Simulation summary

Task: estimate the r²SCAN result for the Ni_Cu-N_i pair in Cu (copper) (Fm-3m) (1.80 Å pair in a 108-site cell, 4 host atoms common to both first shells, N–Cu coordination number 5).
Answer: change in total relaxation volume on association of the two defects -0.3 Å3, maximum host-atom displacement 0.13 angstrom, partial charge on nickel from Bader analysis 0.15 e, minimum Ni-Cu distance 2.48 angstrom, off-center displacement of Ni 0.10 angstrom and partial charge on nitrogen from Bader analysis -1.17 e

Task: estimate the r²SCAN result for the Mn_Co-C_i pair in Co (cobalt) (Fm-3m) (108-site supercell, 1.95 Å separation, 4 shared host neighbours, C coordinated by 5 Co, antiparallel moments).
Answer: change in total relaxation volume on association of the two defects 0.4 Å3, maximum host-atom displacement 0.15 angstrom, partial charge on manganese from Bader analysis 0.61 e, minimum Mn-Co distance 2.48 angstrom, off-center displacement of Mn 0.10 angstrom and partial charge on carbon from Bader analysis -1.03 e

Q: What does r²SCAN give for the Cu_Rh-O_i pair in Rh (rhodium) (Fm-3m) (3.17 Å pair in a 108-site cell, 2 host atoms common to both first shells, O–Rh coordination number 4)?
A: The change in total relaxation volume on association of the two defects is 0.1 Å3, the maximum host-atom displacement is 0.27 angstrom, the partial charge on copper from Bader analysis is 0.22 e, the minimum Cu-Rh distance is 2.67 angstrom, the off-center displacement of Cu is 0.02 angstrom and the partial charge on oxygen from Bader analysis is -0.85 e.

Q: What does r²SCAN give for the F-O pair (F off-centre on a vacant Si site and O off-centre on a vacant Ni site) in NiSi (nickel monosilicide) (Pnma) (MnP type structure, 96-site supercell, 2.47 Å apart, on lattice sites 2.26 Å apart, sharing no host neighbours, F beside 2 Ni, O beside 3 Si)?
A: The change in total relaxation volume on association of the two defects is -3.5 Å3, the maximum host-atom displacement is 0.22 angstrom, the partial charge on fluorine from Bader analysis is -0.73 e, the minimum F-Ni distance is 2.11 angstrom, the off-center displacement of F is 0.69 angstrom and the partial charge on oxygen from Bader analysis is -1.70 e.

Q: What does r²SCAN give for the O-O pair (interstitial O) in W (Im-3m) (108-site supercell, 2.11 Å apart, sharing 2 host neighbours, each O beside 4 W)?
A: The change in total relaxation volume on association of the two defects is -0.7 Å3, the maximum host-atom displacement is 0.24 angstrom, the partial charge on oxygen from Bader analysis is -1.24 e and the minimum O-W distance is 1.94 angstrom.

Q: What does r²SCAN give for a pair of substitutional silicon atoms on the Ru sublattice of Ru (ruthenium) (P6$_3$/mmc) (96-site cell, d$_{pair}$ = 4.33 Å, site-to-site distance 4.27 Å, 3 host neighbors in common)?
A: The change in total relaxation volume on association of the two defects is 0.1 Å3, the maximum host-atom displacement is 0.03 angstrom, the partial charge on silicon from Bader analysis is 0.33 e, the minimum Si-Ru distance is 2.63 angstrom and the off-center displacement of Si is 0.03 angstrom.

Task: estimate the r²SCAN result for the O_Ir–S_Ir defect pair, with both O and S off-center, in Ir (iridium) (Fm-3m) (108-site cell, pair separation 2.11 Å (lattice sites 2.72 Å apart), no host neighbours in common, CN(O–Ir) = 2, CN(S–Ir) = 4).
Answer: change in total relaxation volume on association of the two defects -0.2 Å3, maximum host-atom displacement 0.13 angstrom, partial charge on oxygen from Bader analysis -0.77 e, minimum O-Ir distance 1.94 angstrom, off-center displacement of O 1.32 angstrom and partial charge on sulfur from Bader analysis -0.04 e